Computed values

Compound; Symmetry; Method; Remark; Result
MgY2Ni4Sn3; P-4m2; GGA-PBEsol; -; density of states within about 0.2 eV of the Fermi level 0.678 states/eV per atom
MnFePdNi; P2/m; optB88-vdW; not the ground state; "density of states within about 0.2 eV of the Fermi level 0.888 states/eV per atom; mean Fermi velocity 3.092 10⁵ m/s; spin polarisation near the Fermi level -46.66 %; largest spin moment on one atom 3.328 μB"